At the r2SCAN level, BaCu2(AsO4)2 (P21/c) shows a highest phonon frequency of 876 cm-1, a highest longitudinal phonon frequency at gamma of 867 cm-1, a mean phonon frequency of 366 cm-1, a Debye temperature of the mean phonon frequency of 701 K, a widest phonon gap of 200 cm-1 and a zero point energy of 68.0 meV/atom. According to r2SCAN, α-LiSiON has a highest phonon frequency of 1111 cm-1, a highest longitudinal phonon frequency at gamma of 1111 cm-1, a mean phonon frequency of 531 cm-1, a Debye temperature of the mean phonon frequency of 1019 K, a widest phonon gap of 110 cm-1 and a zero point energy of 98.8 meV/atom. According to r2SCAN+U, triclinic Y2Co(SO4)2(TeO3)2 (P-1, #2) has a highest phonon frequency of 1222 cm-1, a highest longitudinal phonon frequency at gamma of 1221 cm-1, a mean phonon frequency of 428 cm-1, a Debye temperature of the mean phonon frequency of 820 K, a widest phonon gap of 210 cm-1 and a zero point energy of 79.5 meV/atom. According to r2SCAN, monoclinic Nd2MgTiO6 (P21/c, #14) has a highest phonon frequency of 710 cm-1, a mean phonon frequency of 343 cm-1, a Debye temperature of the mean phonon frequency of 659 K, a widest phonon gap of 21 cm-1, a zero point energy of 63.9 meV/atom and an isochoric specific heat at 298 K of 0.426 J/(g K). At the r2SCAN level, orthorhombic Ag(O2)F (C2221, #20) shows a highest phonon frequency of 1414 cm-1, a mean phonon frequency of 264 cm-1, a Debye temperature of the mean phonon frequency of 506 K, a widest phonon gap of 979 cm-1, a zero point energy of 49.0 meV/atom and an isochoric specific heat at 298 K of 0.542 J/(g K). At the r2SCAN+rVV10 level, monoclinic Sr2SiTe2S2 (P21/m, #11) shows a highest phonon frequency of 521 cm-1, a highest longitudinal phonon frequency at gamma of 518 cm-1, a mean phonon frequency of 173 cm-1, a Debye temperature of the mean phonon frequency of 331 K, a widest phonon gap of 79 cm-1 and a zero point energy of 32.1 meV/atom. According to r2SCAN+U, tetragonal MgInCrO4 (P4122, #91) has a highest phonon frequency of 665 cm-1, a highest longitudinal phonon frequency at gamma of 663 cm-1, a mean phonon frequency of 379 cm-1, a Debye temperature of the mean phonon frequency of 728 K, a widest phonon gap of 0 cm-1 and a zero point energy of 70.5 meV/atom. At the r2SCAN level, monoclinic PrHo3S6 (P21/m, #11) shows a highest phonon frequency of 351 cm-1, a highest longitudinal phonon frequency at gamma of 351 cm-1, a mean phonon frequency of 184 cm-1, a Debye temperature of the mean phonon frequency of 354 K, a widest phonon gap of 8 cm-1 and a zero point energy of 34.3 meV/atom. At the r2SCAN level, tetragonal Zr2TiO6 (P42/mnm, #136) shows a highest phonon frequency of 791 cm-1, a mean phonon frequency of 356 cm-1, a Debye temperature of the mean phonon frequency of 684 K, a widest phonon gap of 56 cm-1, a zero point energy of 66.3 meV/atom and an isochoric specific heat at 298 K of 0.529 J/(g K). At the r2SCAN+rVV10 level, hexagonal BaAgAs (P63/mmc, #194) shows a highest phonon frequency of 194 cm-1, a highest longitudinal phonon frequency at gamma of 184 cm-1, a mean phonon frequency of 104 cm-1, a Debye temperature of the mean phonon frequency of 200 K, a widest phonon gap of 11 cm-1 and a zero point energy of 19.3 meV/atom. At the r2SCAN+rVV10 level, hexagonal CrW3S8 (P-6m2, #187) (remark: may be too low, without LO-TO splitting) shows a highest phonon frequency of 444 cm-1. At the r2SCAN level, orthorhombic Sr2MnZrS5 (Cmc21, #36) shows a highest phonon frequency of 364 cm-1, a highest longitudinal phonon frequency at gamma of 359 cm-1, a mean phonon frequency of 184 cm-1, a Debye temperature of the mean phonon frequency of 353 K, a widest phonon gap of 0 cm-1 and a zero point energy of 34.3 meV/atom.